We ran PBEsol ΔSCF on r²SCAN+rVV10 geometries on an F atom (bonded to Xe) of intact adsorbed XeF2 on amorphous Al$_{2}$O$_{3}$ bearing 7.2 fluorine atoms per square nanometer (0.90 nm⁻² coverage) (remark: its lab check passed, but had no case like this; one small patch, and a learned potential made the glass; the surface is metastable, as it has a lower form; at best metastable, as a reacted form is lower; less sure, as electrons probably drifted into a level that the hole pulls down) and found that its core-level F 1s binding energy (from the vacuum level of the adsorbate-free surface, calibrated to one measured line) is 691.98 eV.

When interstitial H (charge -1; 4.9 Å into the amorphous Si3N4 from the interface at the metal face (0001) of Al0.25Ga0.75N; nearest its centre are H at 0.0 Å, Si at 1.5 Å and N at 2.4 Å) in a stack of Si$_{3}$N$_{4}$/Al$_{0.25}$Ga$_{0.75}$N system (polar Al$_{0.25}$Ga$_{0.75}$N orientations) is calculated with PBEsol on HSE06 geometries (remark: atoms' shifts narrowly missed their lab check; one small model of the interface), the initial-state Si 2p binding-energy shift caused by the defect (one atom 1.5 Å from the defect's centre) is -1.03 eV, the initial-state N 1s binding-energy shift caused by the defect (one atom 2.4 Å from the defect's centre, the lower in value of 2 sorts there) is -0.99 eV, the initial-state N 1s binding-energy shift caused by the defect (mean over 2 atoms 2.4 Å from the defect's centre, the higher in value of 2 sorts there) is -0.92 eV, the initial-state N 1s binding-energy shift caused by the defect (one atom 2.5 Å from the defect's centre) is -0.54 eV, the initial-state Si 2p binding-energy shift caused by the defect (one atom 2.6 Å from the defect's centre) is -0.49 eV and the initial-state N 1s binding-energy shift caused by the defect (one atom 2.6 Å from the defect's centre) is -0.41 eV.

When the $\mathrm{Pt_{C}}$ defect in 3C-SiC (F$\bar{4}$3m, cubic) (q = +1, 1 unpaired spin, defect density 1e20 cm⁻³, without phonon-carrier scattering) is calculated with r²SCAN + T-matrix and Boltzmann transport (remark: this method missed its lab check on dopants that give free carriers; leaves out scattering by the defect's spin or reorientation), the mean phonon-defect scattering rate from the mass change alone (2 THz) is 4.7 ns⁻¹, the mean phonon-defect scattering rate from the mass change alone (3 THz) is 65 ns⁻¹, the mean phonon-defect scattering rate from the mass change alone (4 THz) is 860 ns⁻¹, the mean phonon-defect scattering rate from the mass change alone (6 THz) is 130 ns⁻¹, the mean phonon-defect scattering rate from the mass change alone (8 THz) is 65 ns⁻¹ and the mean phonon-defect scattering rate from the mass change alone (12 THz) is 79 ns⁻¹.

We ran DFT-HSE06 on an O vacancy holding two H in amorphous In-Ga oxide (In:Ga = 1:2) (E$_{F}$ at the conduction band edge, referenced to half the total energies of O$_{2}$ and H$_{2}$) (remark: a learned potential made the glass; not checked against measurements) and found that its standard deviation over sites of the formation energy (charge +2) is 0.34 eV and its standard deviation over sites of the formation energy (charge 0) is 0.40 eV.

When a surface O atom (bonded to 3 Si; 3.7 Å below the adsorbate-free surface's top heavy atom) beside reacted CO2 (inserted into a surface Si-O bond) on dried amorphous SiO2, with strained, exposed Si and 1.4 free OH per nm² (coverage 0.69 per nm²) is calculated with HSE06 ΔSCF on r²SCAN+rVV10 geometries (remark: its lab check passed, but had no case like this; one small patch, and a learned potential made the glass; the surface is metastable, as it has a lower form; other products may be lower), the core-level O 1s binding energy (from the vacuum level of the adsorbate-free surface, calibrated to one measured line) is 539.04 eV and the core-level O 1s binding-energy shift (relative to the substrate's own line) is 0.88 eV.

When an O atom (bonded to N, and to Mo of the surface) of intact adsorbed N2O on Mo(110), with half a layer of O in threefold hollows (2×1) (coverage 0.89 per nm²) is calculated with RPBE ΔSCF on r²SCAN+rVV10 geometries (remark: at best metastable, as a reacted form is lower), the core-level O 1s binding energy (from the Fermi level, calibrated to one measured line) is 530.90 eV.

We ran r²SCAN+rVV10 on the band of the antisymmetric Ge-H stretch of GeH3 bonded to Ge (2 modes per cell) at the reacting site before the step GeH3* → GeH* + H2(g) (at the two atoms of one dimer (Ge-GeH3 and Ge-H)) on H/Ge(001)-(2×1) (fully covered apart from the reacting sites) (computational cell 2.6 nm² in area) and found that its harmonic wavenumber (intensity-weighted mean) is 2141 cm-1, its anharmonic wavenumber (Morse estimate) is 2063 cm-1 and its harmonic wavenumber with D in place of H is 1527 cm-1.

When gaseous CrS (name: chromium monosulfide) is calculated with r²SCAN-D4//ωB97X-D3(BJ) (remark: not checked against measurements), the vertical ionization energy is 7.74 eV, the adiabatic ionization energy is 7.73 eV, the vertical electron affinity is 1.73 eV, the adiabatic electron affinity is 1.73 eV and the anion vertical detachment energy is 1.75 eV.

We ran RPBE on a Si dangling bond (backed by two O and one Si) near the interface of SiO2 on Si(110) (1.4 Å into the amorphous SiO2 from interface 1, total charge 0, reaction: Si-H + H2O → Si-OH + H2) (remark: one path at one site in one model; the products have a lower arrangement; not checked against measurements) and found that its energy of the final state relative to the neutral passivated site alone and H2O in the gas is 0.38 eV.

When the aqueous cleavage of the Si-O bond of SiF3-OB(OH)2 (a cluster model of borosilicate glass) by water (helped by H3PO4) (3 further explicit waters, etchant at 1 mol/L, associative path) is calculated with B3LYP-D4/C-PCM (remark: this method missed its lab check), the Gibbs energy rise at 25 °C (between the two points that set ωB97M-V's barrier) is 30.2 kJ/mol.

We ran transition-state theory on optB88-vdW//r²SCAN+rVV10 on the reaction N-H* + RuCp2 → N-Ru(C5H5)* + CpH (RuCp2 = bis(cyclopentadienyl)ruthenium) at a full inhibitor layer of acetic acid (bound by AcOH + NH2* → C2H3O2* + NH3; 4.3 per nm²), less one molecule per cell, on a-Si$_{3}$N$_{4}$ slab terminated by NH$_{2}$ (4.3 nm⁻²) and NH (4.3 nm⁻²) (lateral cell area 1.16 nm², under 10 Pa of gas) (remark: not checked against measurements; its edge-sharing tetrahedra may be unusually reactive; one patch of a glass that a learned potential made; the slab has a lower form; with estimated vibrations) and found that its log10 of the net rate per site in s⁻¹, ignoring competing reactions (150 °C) is -27.4, its log10 of the net rate per site in s⁻¹, ignoring competing reactions (250 °C) is -22.3 and its log10 of the net rate per site in s⁻¹, ignoring competing reactions (350 °C) is -18.8.

When the dissociation of HfOBr$_{2}$ into HfBr$_{2}$ and O in the gas phase is calculated with ωB97M-V//ωB97X-D3(BJ) (remark: not checked against measurements; spin-contaminated), the bond dissociation energy at 0 K is 7.16 eV.